Computed values

Q: What does DFT (LDA) give for a neutral O vacancy defect in Mo2LaRbO8 [#126] (24-atom cell, from the pure elements) (remark: doubtful: it includes the strain energy of another functional's geometry)?
A: The ΔEf is 5.40 eV.

Task: estimate the DFT-r2SCAN result for a neutral Ca vacancy defect in AgCa2 [#140] (24-atom cell, Ag-rich).
Answer: ΔEf 1.09 eV

Q: What does DFT-HSE06 give for neutral Fe on the Ge site in Fe6BGe2 [#189] (27-atom cell, from the pure elements) (remark: doubtful: it includes the strain energy of another functional's geometry)?
A: The ΔEf is -0.21 eV.

Task: estimate the DFT-PBEsol result for neutral Pd on the Ag site (next to 2 Ag, 8 Pd and 2 Sn) in SnAg5Pd6 [#10] (24-atom cell, from the pure elements).
Answer: ΔEf 0.03 eV

Q: What does DFT (LDA) give for a neutral Au vacancy defect in AgAu2Mg2 [#127] (30-atom cell, from the pure elements) (remark: doubtful: it includes the strain energy of another functional's geometry)?
A: The ΔEf is 1.17 eV.

Task: estimate the DFT-r2SCAN result for a neutral Ir-on-Sc antisite in Sc2IrInO8 [Cmmm] (24-atom cell, from the pure elements).
Answer: ΔEf 6.30 eV

Q: What does optB86b-vdW give for neutral Sb on the Co site in filled skutterudite SnCo4Sb12 (34-atom cell, from the pure elements) (remark: doubtful: it includes the strain energy of another functional's geometry)?
A: The ΔEf is 3.21 eV.

Task: estimate the DFT (LDA) result for the neutral B interstitial in AlAg7 [#2] (24-atom cell, Ag-rich) (remark: doubtful: it includes the strain energy of another functional's geometry).
Answer: ΔEf 1.67 eV

Q: What does DFT-PBEsol give for a neutral Fe vacancy defect (next to 6 Fe and 2 Rh) in RhFe7 [#229] (32-atom cell, Rh-rich)?
A: The ΔEf is 2.24 eV.

Q: What does DFT-r2SCAN give for a neutral In vacancy defect (site 2 of 3) in In5CsS8 [#12] (28-atom cell, from the pure elements)?
A: The ΔEf is 4.24 eV.

Task: estimate the MACE-MPA-0 (machine-learned potential) result for a neutral Ga vacancy defect in GaZnSr [#44] (24-atom cell, from the pure elements).
Answer: ΔEf 1.41 eV

Task: estimate the PBEsol+D3 result for a neutral P vacancy defect (site 2 of 2) in Al4NP2As [#25] (32-atom cell, from the pure elements) (remark: doubtful: it includes the strain energy of another functional's geometry).
Answer: ΔEf 3.33 eV

Q: What does DFT-r2SCAN give for neutral interstitial Si in ordered Sn0.1Si0.9 [#82] (30-atom cell, Sn-rich)?
A: The ΔEf is 4.16 eV.

Task: estimate the r2SCAN+rVV10 result for neutral Pt on the S site in Pt2SnS2Se4 [#12] (27-atom cell, from the pure elements).
Answer: ΔEf 1.71 eV

Q: What does DFT-PBEsol give for a neutral Mg-on-V antisite in Mg2VO3 [C2/m] (48-atom cell, from the pure elements)?
A: The ΔEf is -2.33 eV.

Q: What does HSE06+D3(BJ) give for neutral interstitial S in Pt5S3Se6Te [#156] (45-atom cell, from the pure elements) (remark: doubtful: it includes the strain energy of another functional's geometry)?
A: The ΔEf is 0.16 eV.